DFT results

Formula	Space group	Case	Functional	Result
LuScPCl(11-20) slab	R3m	3.8 Å film	PBEsol	mean distance to the nearest neighbour 2.516 Å; distance between the film's outermost nuclei 2.752 Å; shortest distance between two atoms 2.480 Å
Zn6SeTe5(100) slab	C2	6.4 Å film	PW91	electron affinity 3.61 eV